First-principles data

Compound & Space group & Functional & Result \\
\hline
Br4Rb2S & I4/mmm & PET-OMat-S (machine-learned potential) & lowest q = 0 optical phonon frequency ν_opt (minus sign if imaginary) 27.25 cm⁻¹ \\
CaN2SrZn & I4mm & PET-OMat-S (machine-learned potential) & G_VRH 39.76 GPa; Young's modulus (Voigt–Reuss–Hill average) 100.5 GPa; elastic stiffness constant C11 122.1 GPa; elastic stiffness constant C12 28.23 GPa; elastic stiffness constant C13 41.83 GPa; elastic stiffness constant C33 190.6 GPa \\